α-lithium gallate (space group R-3m, #166) by HSE06 -> theoretical lowest direct bandgap 6.12 eV, theoretical band gap in the presence of spin-orbit coupling 5.92 eV; vs experiment: LiGaO2 (orthorhombic, Pna21): band gap 5.6 eV